LAK on r2SCAN geometries predicts that an O atom (bonded to 2 In and 1 Ga; 3.46 Å from the defect) at interstitial H (charge +1; as a hydroxyl; nearest metals Zn at 2.5 Å, Zn at 2.5 Å, In at 2.7 Å, Ga at 3.0 Å and Ga at 3.0 Å) in a-InGaZnO4 obtained at a quenching rate of 270 K ps⁻¹ (remark: such values missed their lab check; a learned potential made the glass) has a quadrupole coupling C_Q of ¹⁷O of 5.15 MHz.